An O atom (bonded to 4 Zn at 1.92 to 2.21 Å) in a-InGaZnO<sub>4</sub> obtained at a quenching rate of 270 K ps⁻¹ (quenched, defect-free, sample ID 2) was studied in HSE06 on r²SCAN geometries (remark: such values missed their lab check; a learned potential made the glass), where its quadrupole coupling C_Q of ¹⁷O equals -2.93 MHz.
Within r²SCAN, an O atom (bonded to 2 In and 2 Zn; 3.11 Å from the defect) at interstitial H (charge +1; as a hydroxyl; nearest metals Zn at 2.5 Å, Zn at 2.6 Å, In at 2.8 Å, Zn at 2.8 Å and Zn at 2.9 Å) in amorphous In-Ga-Zn oxide (In:Ga:Zn = 1:1:2) (remark: such values missed their lab check; a learned potential made the glass) is found to have a quadrupole coupling C_Q of ¹⁷O of -2.40 MHz and a field-gradient asymmetry η of 0.55.
Within r²SCAN with semicore states, an O atom (bonded to 3 In at 2.07 to 2.23 Å) in a-In–Ga–Zn–O with cation ratio In:Ga:Zn = 4:1:1 (quenched, defect-free, sample ID 2) (remark: such values missed their lab check; a learned potential made the glass) is found to have a quadrupole coupling C_Q of ¹⁷O of 4.89 MHz.
Within LAK on r²SCAN geometries, an O atom (bonded to 2 Ga and 1 Zn; 3.69 Å from the defect) at an O vacancy (charge 0; the missing O was bonded to 2 Ga and 1 Zn; nearest metals Ga at 1.5 Å, Ga at 1.6 Å, Zn at 2.1 Å, Zn at 3.4 Å and Ga at 3.5 Å) in a-In–Ga–Zn–O with cation ratio In:Ga:Zn = 1:2:1 (remark: such values missed their lab check; a learned potential made the glass) is found to have a quadrupole coupling C_Q of ¹⁷O of 5.82 MHz.
Within r²SCAN, an O atom (bonded to 2 In and 2 Ga; 2.79 Å from the defect) at an O vacancy holding one H (charge -1; as H on metal; the missing O was bonded to 3 In and 1 Ga; nearest metals Ga at 1.3 Å, In at 1.7 Å, In at 2.6 Å, In at 2.6 Å and In at 3.7 Å) in a-InGaO (In:Ga = 3:1) (remark: such values missed their lab check; a learned potential made the glass; metals trap two of the electrons, and in HSE06 such forms are almost never as stable as charge +1) is found to have a quadrupole coupling C_Q of ¹⁷O of -2.18 MHz and a field-gradient asymmetry η of 0.65.
An O atom (bonded to 2 In, 1 Ga and 1 Zn at 1.93 to 2.20 Å) in a-In–Ga–Zn–O with cation ratio In:Ga:Zn = 5:1:6 (quenched, defect-free, sample ID 1) was studied in HSE06 on r²SCAN geometries (remark: such values missed their lab check; a learned potential made the glass), where its quadrupole coupling C_Q of ¹⁷O equals 1.94 MHz.
An O atom (bonded to 3 In and 1 Zn; 2.47 Å from the defect) at an O vacancy holding one H (charge +1; as H on metal; the missing O was bonded to 3 In and 1 Zn; nearest metals In at 1.9 Å, In at 2.5 Å, Zn at 2.6 Å, In at 2.7 Å and In at 3.3 Å) in amorphous In-Ga-Zn oxide (In:Ga:Zn = 2:1:1) was studied in HSE06 on r²SCAN geometries (remark: such values missed their lab check; a learned potential made the glass; includes a lasting rearrangement of the glass), where its quadrupole coupling C_Q of ¹⁷O equals -3.81 MHz.
Within LAK on r²SCAN geometries, an O atom (bonded to 2 In and 1 Ga at 1.91 to 2.11 Å) in a-In–Ga–Zn–O with cation ratio In:Ga:Zn = 2:2:1 (quenched, defect-free, sample ID 6) (remark: such values missed their lab check; a learned potential made the glass) is found to have a quadrupole coupling C_Q of ¹⁷O of 4.79 MHz.
Within HSE06 on r²SCAN geometries, an O atom (bonded to 1 In and 2 Ga; 3.36 Å from the defect) at interstitial H (charge -1; as H on metal; nearest metals In at 1.7 Å, In at 2.0 Å, Ga at 3.2 Å, Ga at 3.5 Å and In at 3.5 Å) in amorphous In-Ga oxide (In:Ga = 1:1) (remark: such values missed their lab check; a learned potential made the glass; usually not the lowest form at this charge; includes a lasting rearrangement of the glass) is found to have a quadrupole coupling C_Q of ¹⁷O of 6.47 MHz.
Within LAK on r²SCAN geometries, an O atom (bonded to 2 In and 1 Ga; 3.04 Å from the defect) at interstitial H (charge -1; as a hydroxyl; nearest metals Ga at 2.4 Å, Ga at 2.5 Å, In at 2.6 Å, Zn at 3.0 Å and In at 3.1 Å) in a-In–Ga–Zn–O with cation ratio In:Ga:Zn = 5:1:3 (remark: such values missed their lab check; a learned potential made the glass; it may ionize in a larger cell; metals trap two of the electrons, and in HSE06 such forms are almost never as stable as charge +1; includes a lasting rearrangement of the glass) is found to have a quadrupole coupling C_Q of ¹⁷O of 5.03 MHz.
Within HSE06 on r²SCAN geometries, an O atom (bonded to 3 Ga at 1.85 to 1.92 Å) in a-In–Ga–Zn–O with cation ratio In:Ga:Zn = 1:4:1 (quenched, defect-free, sample ID 1) (remark: such values missed their lab check; a learned potential made the glass) is found to have a quadrupole coupling C_Q of ¹⁷O of 6.03 MHz.
An O atom (bonded to 3 Zn; 3.82 Å from the defect) at an O vacancy holding two H (charge 0; as two H on metals; the missing O was bonded to 2 Ga and 1 Zn; nearest metals Ga at 1.7 Å, Zn at 1.9 Å, Ga at 2.9 Å, Zn at 3.4 Å and Zn at 3.6 Å) in a-GaZnO (Ga:Zn = 1:5) was studied in LAK on r²SCAN geometries (remark: such values missed their lab check; a learned potential made the glass; includes a lasting rearrangement of the glass), where its quadrupole coupling C_Q of ¹⁷O equals 4.81 MHz.